Simulation summary

Pd2InS3 [P-3m1, trigonal] by DFT-r2SCAN => imaginary part of the dielectric constant due to interband transitions at 3 eV 13, imaginary part of the dielectric constant due to interband transitions at 5 eV 6.6
PuAm2O6 [P-3m1, trigonal] by r2SCAN+U => imaginary part of the dielectric constant due to interband transitions at 3 eV 1.4, imaginary part of the dielectric constant due to interband transitions at 5 eV 4.1
Zr4NiN2 [Cmcm] by DFT-r2SCAN => imaginary part of the dielectric constant due to interband transitions at 3 eV 13, imaginary part of the dielectric constant due to interband transitions at 5 eV 9.2
Mg2Pd4Zn3 [C2/m, monoclinic] by DFT-r2SCAN => imaginary part of the dielectric constant due to interband transitions at 3 eV 6.2, imaginary part of the dielectric constant due to interband transitions at 5 eV 5.8
Sc3ZrCo4 [P4/mmm, tetragonal] by DFT-r2SCAN => imaginary part of the dielectric constant due to interband transitions at 3 eV 20, imaginary part of the dielectric constant due to interband transitions at 5 eV 10
BaIn4Ga2 [Cmmm, orthorhombic] by DFT-r2SCAN => imaginary part of the dielectric constant due to interband transitions at 0.5 eV 96, imaginary part of the dielectric constant due to interband transitions at 0.75 eV 64, imaginary part of the dielectric constant due to interband transitions at 1 eV 61, imaginary part of the dielectric constant due to interband transitions at 1.25 eV 53, imaginary part of the dielectric constant due to interband transitions at 1.5 eV 38, imaginary part of the dielectric constant due to interband transitions at 2 eV 26
CaMgSn5 [Cmmm, orthorhombic] by DFT-r2SCAN => imaginary part of the dielectric constant due to interband transitions at 0.5 eV 118, imaginary part of the dielectric constant due to interband transitions at 0.75 eV 65, imaginary part of the dielectric constant due to interband transitions at 1 eV 50, imaginary part of the dielectric constant due to interband transitions at 1.25 eV 49, imaginary part of the dielectric constant due to interband transitions at 1.5 eV 36, imaginary part of the dielectric constant due to interband transitions at 2 eV 23
ScAlSi [Pnma, orthorhombic] by DFT-r2SCAN => imaginary part of the dielectric constant due to interband transitions at 0.5 eV 72, imaginary part of the dielectric constant due to interband transitions at 0.75 eV 50, imaginary part of the dielectric constant due to interband transitions at 1 eV 43, imaginary part of the dielectric constant due to interband transitions at 1.25 eV 32, imaginary part of the dielectric constant due to interband transitions at 1.5 eV 28, imaginary part of the dielectric constant due to interband transitions at 2 eV 21
Y6AsP3S2 [C2/m, monoclinic] by DFT-r2SCAN => imaginary part of the dielectric constant due to interband transitions at 0.5 eV 3.3, imaginary part of the dielectric constant due to interband transitions at 0.75 eV 0.95, imaginary part of the dielectric constant due to interband transitions at 1 eV 0.54, imaginary part of the dielectric constant due to interband transitions at 1.25 eV 0.57, imaginary part of the dielectric constant due to interband transitions at 1.5 eV 0.72, imaginary part of the dielectric constant due to interband transitions at 2 eV 3.0
TiRh2Zn [Fm-3m, cubic] by DFT-r2SCAN => imaginary part of the dielectric constant due to interband transitions at 3 eV 23, imaginary part of the dielectric constant due to interband transitions at 5 eV 8.0
Li4AgCu3F12 [Im-3, cubic] by r2SCAN+U => imaginary part of the dielectric constant due to interband transitions at 3 eV 0.89, imaginary part of the dielectric constant due to interband transitions at 5 eV 0.58
BaAg2SnAs [I4mm, tetragonal] by r2SCAN+rVV10 => imaginary part of the dielectric constant due to interband transitions at 3 eV 10, imaginary part of the dielectric constant due to interband transitions at 5 eV 6.6
Ca6GaSn2 [P-62m, hexagonal] by DFT-r2SCAN => imaginary part of the dielectric constant due to interband transitions at 0.5 eV 1.2, imaginary part of the dielectric constant due to interband transitions at 0.75 eV 2.8, imaginary part of the dielectric constant due to interband transitions at 1 eV 6.4, imaginary part of the dielectric constant due to interband transitions at 1.25 eV 22, imaginary part of the dielectric constant due to interband transitions at 1.5 eV 22, imaginary part of the dielectric constant due to interband transitions at 2 eV 20
Au4In2Bi3 [C2/m] by r2SCAN+rVV10 => imaginary part of the dielectric constant due to interband transitions at 3 eV 11, imaginary part of the dielectric constant due to interband transitions at 5 eV 4.7
SrYAuSi3 [Fmmm, orthorhombic] by DFT-r2SCAN => imaginary part of the dielectric constant due to interband transitions at 3 eV 13, imaginary part of the dielectric constant due to interband transitions at 5 eV 7.6
FeNiAs [P4/nmm] by DFT-r2SCAN => imaginary part of the dielectric constant due to interband transitions at 3 eV 15, imaginary part of the dielectric constant due to interband transitions at 5 eV 7.8